Calculated properties

SCAN run on HgTe (F-43m), (110) surface, 9.4 Å film finished: computed energy gap = 0.58 eV [lab value: bulk HgTe (zincblende, F-43m): band gap 0.0 eV (298 K, zero-gap, direct)]
r²SCAN run on orthorhombic PtSi (Pnma), Al substituting for Si, 12.5% Al finished: lattice parameter a = 5.595 angstrom, unit-cell parameter b = 3.609 angstrom, lattice parameter c = 5.989 angstrom, average nearest-neighbor distance at the 8-coordinate dopant site = 2.640 angstrom, ΔV_atom/V_atom = 0.117 %
HSE06@PBE run on wurtzite aluminum nitride (P6₃mc), (101̄0) facet, 8.1 Å film finished: computed energy gap = 3.73 eV [lab value: bulk AlN (wurtzite, P63mc): band gap 6.02 eV (298 K)]
GGA-PBEsol run on cubic ordered LiZnSb₀.₂₅P₀.₇₅ (P4̄3m) finished: incompressibility = 62 GPa